Calculated properties

Mg₄BaSiSb₂ (No. 166) by r²SCAN → total magnetic moment per atom 0.00 μB per atom
Zn₉ScSb₂ (No. 150) by r2SCAN+rVV10 → total magnetic moment per atom 0.00 μB per atom
BiCaI (No. 63) by r2SCAN+rVV10 → total magnetic moment per atom 0.00 μB per atom
Nb₆Zr (No. 139) by r²SCAN → total magnetic moment per atom 0.00 μB per atom
PaS (Fm-3m) by r²SCAN → total magnetic moment per atom 0.35 μB per atom
InMgP₈ (No. 2) by r²SCAN → total magnetic moment per atom 0.00 μB per atom
Be₃Pt₂Ir₃ (No. 123) by r²SCAN (remark: the magnetic order is undecided) → total magnetic moment per atom 0.08 μB per atom
LiClO2 (P42/ncm) by r2SCAN+rVV10 → total magnetic moment per atom 0.00 μB per atom
tungstia (No. 12) by r2SCAN+U → total magnetic moment per atom 0.00 μB per atom
TaCuK₂Se₄ (No. 70) by r2SCAN+rVV10 → total magnetic moment per atom 0.00 μB per atom
Na2Sm3Hg2Tl2 (I4/mmm) by r²SCAN (remark: 4f moments left out) → total magnetic moment per atom 0.06 μB per atom
Ag₄₄O₁₅ (No. 111) by r²SCAN → total magnetic moment per atom 0.00 μB per atom